DFT results

When orthorhombic Sc2Pt8Si3Bi2 in Cmce, No. 64 is calculated with r2SCAN, the magnetic moment is 0.00 μB/atom. We ran r2SCAN on monoclinic La15TcO16Se4S8 in Pm, No. 6 (remark: the magnetic order is undecided) and found that its magnetic moment is 0.09 μB/atom.